{"compound": "clean RuAl(110)", "system": "Cl atom (bonded to Si, and to Ru of the surface; one of 2 alike) of intact adsorbed SiCl4, coverage 1.00 per nm²", "method": "PBEsol ΔSCF on r2SCAN+rVV10 geometries", "remark": "not checked against measurements; at best metastable, as a reacted form is lower", "Cl 2p3/2 core-level shift (CLS) from Cl bound to Si in gas-phase SiCl4 after conversion to the vacuum scale by adding the adsorbate-free surface's work function [eV]": -1.30}
{"compound": "α-quartz SiO2(0001) with 9.7 geminal silanols per nm²", "system": "Cl atom (bonded to Hf; one of 4 alike) of intact adsorbed HfCl4, coverage 0.70 per nm²", "method": "PBEsol ΔSCF on r2SCAN+rVV10 geometries", "remark": "not checked against measurements", "Cl 2p3/2 core-level shift with respect to Hf-bound Cl in gaseous HfCl4 [eV]": -1.94}
{"compound": "bare α-Al2O3(0001)", "system": "Cl atom (bonded to Ta; Cl-Ta 2.44 Å) of intact adsorbed TaCl5, coverage 0.73 per nm²", "method": "HSE06 ΔSCF on r2SCAN+rVV10 geometries", "remark": "not checked against measurements", "ΔEb(Cl 2p3/2) relative to the Ta-bound Cl site in an isolated TaCl5 molecule (2.27 Å from its non-H neighbor) [eV]": -3.42}
{"compound": "(0001) face of ruthenium with 25% of its hcp hollows filled by oxygen in a 2×2 superstructure", "system": "Cl atom (in Cl3Ti; bonded to Ti) of reacted TiCl4 (split into Cl3Ti (on O and Ru) and Cl (on Ru)), coverage 0.99 per nm²", "method": "r2SCAN ΔSCF on r2SCAN+rVV10 geometries", "remark": "not checked against measurements; other products may be lower", "Cl 2p3/2 core-level shift (CLS) from Cl bound to Ti in gas-phase TiCl4 after conversion to the vacuum scale by adding the adsorbate-free surface's work function [eV]": -2.71, "initial-state term of ΔEB(Cl 2p3/2) relative to Cl attached to Ti in TiCl4 gas, after adding the work function Φ of the adsorbate-free surface [eV]": -0.78, "Cl 2p3/2 final-state shift (screening part only) vs. Ti-bonded Cl in TiCl4(g), after adding the adsorbate-free surface work function [eV]": -1.93}
{"compound": "hydroxylated m-HfO2(-111) with terminal and bridging OH coverages of 2.3 and 2.3 nm⁻²", "system": "Cl atom (in C3H7Cl2Si; bonded to Si; accepting an H bond from O) of reacted Si(nPr)Cl3 (split into C3H7Cl2Si (on Hf and O) and Cl (on Hf)), coverage 0.76 per nm²", "method": "PBEsol ΔSCF on r2SCAN+rVV10 geometries", "remark": "not checked against measurements; other products may be lower", "core-level Cl 2p3/2 binding-energy shift (relative to Cl bonded to Si in gaseous Si(nPr)Cl3) [eV]": -1.06}
{"compound": "bare Ir(111) surface", "system": "Cl atom (bonded to Zr) of intact adsorbed ZrCl4, coverage 0.98 per nm²", "method": "PBEsol ΔSCF on r2SCAN+rVV10 geometries", "remark": "not checked against measurements", "Cl 2p3/2 core-level shift (CLS) from Cl bound to Zr in gas-phase ZrCl4 after conversion to the vacuum scale by adding the adsorbate-free surface's work function [eV]": -2.31}
{"compound": "Si(110), with one H on each top Si atom", "system": "Cl atom (in Cl2HMoO2; bonded to Mo; one of 2 alike) of reacted MoO2Cl2 (turned into Cl2HMoO2 (with H from the slab, on Si)), coverage 0.80 per nm²", "method": "r2SCAN ΔSCF on r2SCAN+rVV10 geometries", "remark": "not checked against measurements; other products may be lower; less sure, as electrons probably drifted into a level that the hole pulls down; a charge-transfer final state, so the main line may lie higher", "Cl 2p3/2 core-level shift with respect to Mo-bound Cl in gaseous MoO2Cl2 [eV]": -3.33, "final-state relaxation contribution to the Cl 2p3/2 chemical shift from chlorine bonded to molybdenum in the free MoO2Cl2 molecule [eV]": -2.08}
{"compound": "Mo(110) slab with a p(2×1) array of O adatoms in threefold-coordinated hollows (½ monolayer)", "system": "Cl atom (bonded to 3 Mo of the surface) of reacted MoCl5 (split into Cl4Mo (on Mo and O) and Cl (on Mo)), coverage 0.89 per nm²", "method": "RPBE ΔSCF on r2SCAN+rVV10 geometries", "remark": "not checked against measurements; other products may be lower", "Cl 2p3/2 core-level shift (CLS) from Cl bound to H in gas-phase HCl after conversion to the vacuum scale by adding the adsorbate-free surface's work function [eV]": -3.56}
{"compound": "NH2- and NH-covered beta-phase Si3N4(0001) (6.0 and 6.0 per nm², respectively)", "system": "Cl atom (in Cl2Hf; bonded to Hf; one of 2 alike) of the adsorbed product of the step N-H* + N-HfCl3* → (N)2HfCl2* + HCl (earlier: HfCl4 binds at N-H and loses Cl as HCl), coverage 0.67 per nm²", "method": "HSE06 ΔSCF on r2SCAN+rVV10 geometries", "remark": "not checked against measurements; the product may have lower forms", "Cl 2p3/2 core-level shift with respect to Hf-bound Cl in gaseous HfCl4 [eV]": -3.99}
{"compound": "clean TiN(100)", "system": "Cl atom (bonded to Ti of the surface) of the adsorbed product of the step HfCl4 → HfCl3* + Cl*, coverage 0.86 per nm²", "method": "r2SCAN ΔSCF on r2SCAN+rVV10 geometries", "remark": "not checked against measurements; the program warned about the relaxation's electronic state; the product may have lower forms", "Cl 2p3/2 core-level shift (CLS) from Cl bound to Hf in gas-phase HfCl4 after conversion to the vacuum scale by adding the adsorbate-free surface's work function [eV]": -5.34, "initial-state term of ΔEB(Cl 2p3/2) relative to Cl attached to Hf in HfCl4 gas, after adding the work function Φ of the adsorbate-free surface [eV]": -3.11, "Cl 2p3/2 final-state shift (screening part only) vs. Hf-bonded Cl in HfCl4(g), after adding the adsorbate-free surface work function [eV]": -2.23}
{"compound": "bare Cu(111)", "system": "Cl atom (in C2H6ClSi; bonded to Si, and to Cu of the surface) of reacted SiMe2Cl2 (split into C2H6ClSi (on Cu) and Cl (on Cu)), coverage 1.14 per nm²", "method": "RPBE ΔSCF on r2SCAN+rVV10 geometries", "remark": "not checked against measurements; other products may be lower", "core-level Cl 2p3/2 binding-energy shift (relative to Cl bonded to Si in gaseous SiMe2Cl2, after adding the adsorbate-free surface's work function) [eV]": -2.23}